Computed values

With RPBE, we obtain for C2H2 on NH-covered TiN(111) (θ = 1 ML NH, next-layer N sites) (1.08 intact molecules per nm²) (remark: an idealized termination) a shortest bond from adsorbate C to surface N of 1.41 Å.
Calculations on the surface reaction cyclo[CH2CH2CH2CHCHCH](ads) → chd(ads) + H(ads) on Mo(321) (chd: 1,3-cyclohexadiene) with rev-vdW-DF2 (remark: not checked against measurements) yield a reaction energy (each species adsorbed separately) of -0.53 eV.
Calculations on an N atom (in C2H6HfN; bonded to 2 C and Hf) of the adsorbed product of the step O-H* + (O)2Hf(NMe2)2* → (O)3Hf(NMe2)* + HNMe2 (earlier: Hf(NMe2)4 binds at O-H and loses NMe2 as HNMe2, then the grafted group loses NMe2 as HNMe2 to another O-H) on hydroxylated (-111) face of monoclinic-phase HfO2 bearing 2.3 terminal and 2.3 bridging OH groups per square nanometer (coverage 0.76 × 10¹⁴ cm⁻²) with HSE06 ΔSCF on r2SCAN+rVV10 geometries (remark: its lab check passed, but had no case like this; the product may have lower forms) yield a core-level N 1s binding energy (from the vacuum level of the adsorbate-free surface, calibrated to one measured line) of 402.53 eV.
With a mean-field microkinetic model on r2SCAN+rVV10//rev-vdW-DF2 (worse than guessing on published processes), we obtain for thermal ALD of IrAl on Al/Ir-terminated IrAl(110) from Ir(Me-amd)(CO)2, then Al(C2H5)3 (doses: 10 Pa for 2 s then 100 Pa for 10 s, with 5 s purges, Me-amd: N,N'-dimethylacetamidinate) (remark: this model missed its lab check; growth from the precursor alone may be false; the precursor already loosens a ligand as it lands; the model has no sink for the precursor's carbon, so any that stays limits growth; no growth of IrAl, with solid C favoured; that may be false, as this functional puts deposition too far uphill; not yet steady) a net Al growth per cycle (100 °C) of 0.00 atoms/nm² and a net Ir growth per cycle (100 °C) of 0.012 atoms/nm².
With RPBE on rescaled r2SCAN geometries, we obtain for one chlorine atom introduced into the amorphous Ti37Al27C36 structure (in one cell, at the highest saddle of the easiest endless path, with nearby atoms Al 2.22, Al 2.26, Ti 2.35, Al 2.54 Å away, without zero-point energy) (remark: not checked against measurements; for H in metallic glasses such barriers are mostly above the measured ones; a learned potential made the glass) an activation energy of permeation (per atom, from Cl2 gas) of 2.24 eV.
Calculations on Bi on Sn's site in free-standing monolayer 1T-SnSe2 with dielectric-dependent range-separated hybrid r2SCAN yield a highest stable charge of 1 e and a lowest stable charge of -1 e.
Calculations on an isolated Al adatom on one pseudomorphic Al layer grown on Ru(0001) with r2SCAN+rVV10 (remark: the added element's arrangement is assumed) yield a distance to the nearest Al atom (at its lowest site) of 2.70 Å, a height above the clean surface's outermost atom (at its lowest site) of 2.20 Å and a magnitude of its Hirshfeld spin moment (at its lowest site) of 0.00 μB.
Calculations on the gas-phase dissociation Mo(CO) → Mo + CO with CCSD(T)//ωB97X-D3(BJ) (remark: not checked against measurements) yield a bond dissociation energy at 0 K of 0.30 eV.